DFT results

Calculations on CCH<sub>2</sub>CH<sub>2</sub>CCCHCHC adsorbed on the Ir(111) surface with rev-vdW-DF2 yield a shortest C–Ir bond length between adsorbate and surface of 1.97 Å and a longest carbon-carbon bond length in the adsorbate of 1.54 Å.
Calculations on Ir(acac)3 adsorbed on Al/Ir-terminated IrAl(110) (acac: acetylacetonate) with rev-vdW-DF2 yield a shortest C–Ir bond length between adsorbate and surface of 2.16 Å, a shortest O–Al bond length between adsorbate and surface of 1.86 Å, a longest carbon-carbon bond length in the adsorbate of 1.53 Å, a longest Ir-O bond length in the adsorbate of 2.07 Å and a longest C-O bond length in the adsorbate of 1.47 Å.